DFT results

[PBE] BaSrHf2O6 (space group P4/mmm), P4/mmm order with 33% unlike pairs: total-energy difference E − E(ordered Fm-3m) = -3.533 meV atom⁻¹
[HSEsol] Cs2PbSnBr6 (space group P4/mmm), P4/mmm order with 33% unlike pairs (remark: doubtful: it includes the strain energy of another functional's geometry): total-energy difference E − E(ordered Fm-3m) = 0.493 meV atom⁻¹
[PET-OMAD-S (machine-learned potential)] Pb2HfNbO6 (space group P4/mmm), P4/mmm order with 67% unlike pairs: total-energy difference E − E(ordered Fm-3m) = -1.184 meV atom⁻¹
[MACE-MPA-0 (machine-learned potential)] Cs2AgBiBr6 (space group P4/mmm), P4/mmm order with 33% unlike pairs: total-energy difference E − E(ordered Fm-3m) = 38.06 meV atom⁻¹
[PBE+D3] Cs2NaBiI6 (space group P4/mmm), P4/mmm order with 33% unlike pairs: total-energy difference E − E(ordered Fm-3m) = 60.69 meV atom⁻¹
[LDA (VWN)] ScHfCo2 (space group Pm-3m) (remark: doubtful: it includes the strain energy of another functional's geometry): total-energy difference E − E(ordered Fm-3m) = -2.438 meV atom⁻¹
[rigid-ion Morse (force field)] BaSrZr2O6 (space group P4/mmm), P4/mmm order with 67% unlike pairs: total-energy difference E − E(ordered Fm-3m) = -1.450 meV atom⁻¹
[vdW-DF-cx] MgSr2TeO6 (space group P4/mmm), P4/mmm order with 33% unlike pairs (remark: doubtful: it includes the strain energy of another functional's geometry): total-energy difference E − E(ordered Fm-3m) = 235.7 meV atom⁻¹
[PBE] BaSrTi2O6 (space group P4/mmm), P4/mmm order with 67% unlike pairs: total-energy difference E − E(ordered Fm-3m) = -2.928 meV atom⁻¹
[PBEsol] BaCaTi2O6 (space group P4/mmm), P4/mmm order with 67% unlike pairs: total-energy difference E − E(ordered Fm-3m) = -6.762 meV atom⁻¹
[RPBE] Ca2TiSiO6 (space group P4/mmm), P4/mmm order with 33% unlike pairs (remark: doubtful: it includes the strain energy of another functional's geometry): total-energy difference E − E(ordered Fm-3m) = 51.17 meV atom⁻¹
[PBEsol] Ca6SnGeO2 (space group P4/mmm), P4/mmm order with 67% unlike pairs: total-energy difference E − E(ordered Fm-3m) = -1.951 meV atom⁻¹
[r2SCAN] Sr2TiSnO6 (space group P4/mmm), P4/mmm order with 33% unlike pairs (remark: doubtful: it includes the strain energy of another functional's geometry): total-energy difference E − E(ordered Fm-3m) = 8.956 meV atom⁻¹
[optB88-vdW] Sr6SnPbO2 (space group P4/mmm), P4/mmm order with 33% unlike pairs (remark: doubtful: it includes the strain energy of another functional's geometry): total-energy difference E − E(ordered Fm-3m) = -0.267 meV atom⁻¹
[optB88-vdW] Pb2TiSnO6 (space group P4/mmm), P4/mmm order with 33% unlike pairs: total-energy difference E − E(ordered Fm-3m) = 19.30 meV atom⁻¹
[LDA (VWN)] Cs2LiLaCl6 (space group P4/mmm), P4/mmm order with 33% unlike pairs (remark: doubtful: it includes the strain energy of another functional's geometry): total-energy difference E − E(ordered Fm-3m) = 85.43 meV atom⁻¹
[PW91] WMoO6 (space group P4/mmm), P4/mmm order with 33% unlike pairs (remark: doubtful: it includes the strain energy of another functional's geometry): total-energy difference E − E(ordered Fm-3m) = -5.075 meV atom⁻¹
[LDA] Rb2ScAgBr6 (space group P4/mmm), P4/mmm order with 67% unlike pairs (remark: doubtful: it includes the strain energy of another functional's geometry): total-energy difference E − E(ordered Fm-3m) = 21.23 meV atom⁻¹
[PBE+D3] LiAg2Sn (space group Pm-3m) (remark: doubtful: it includes the strain energy of another functional's geometry): total-energy difference E − E(ordered Fm-3m) = 46.05 meV atom⁻¹
[MACE-MPA-0 (machine-learned potential)] Ba2SnPbO6 (space group P4/mmm), P4/mmm order with 67% unlike pairs: total-energy difference E − E(ordered Fm-3m) = 2.661 meV atom⁻¹
[MACE-MPA-0 (machine-learned potential)] Li2CaSi (space group P4/mmm), P4/mmm order with 33% unlike pairs: total-energy difference E − E(ordered Fm-3m) = 310.3 meV atom⁻¹
[PBEsol] BaPbSn2O6 (space group P4/mmm), P4/mmm order with 33% unlike pairs (remark: doubtful: it includes the strain energy of another functional's geometry): total-energy difference E − E(ordered Fm-3m) = 2.030 meV atom⁻¹
[PBE] Cs2AuAsI6 (space group P4/mmm), P4/mmm order with 33% unlike pairs (remark: doubtful: it includes the strain energy of another functional's geometry): total-energy difference E − E(ordered Fm-3m) = 11.87 meV atom⁻¹